Simulation summary

Task: estimate the PBEsol+D3 result for a two-dimensional crystal of ordered In₀.₅Ga₀.₅S (remark: doubtful).
Answer: EA 4.55 eV

Task: estimate the r2SCAN result for a sheet of MoS2.
Answer: EA 4.45 eV

Q: What does LDA give for a two-dimensional crystal of GeP?
A: The EA is 4.28 eV.

Task: estimate the r2SCAN result for a two-dimensional crystal of SnSb₂Te₄ (biaxially strained in plane by +3%).
Answer: EA 4.65 eV

Task: estimate the PBEsol result for a two-dimensional crystal of PbO.
Answer: EA 2.04 eV

Q: What does HSE06@PBE give for a two-dimensional crystal of HfZrS₂Se₂ (biaxially strained in plane by +2%)?
A: The EA is 4.78 eV.

Task: estimate the PBEsol result for a two-dimensional crystal of Bi₂SeTe₂.
Answer: EA 4.59 eV

Q: What does r2SCAN give for a two-dimensional crystal of ordered W₀.₅Mo₀.₅Se₂ (biaxially strained in plane by -1.6%)?
A: The EA is 3.75 eV.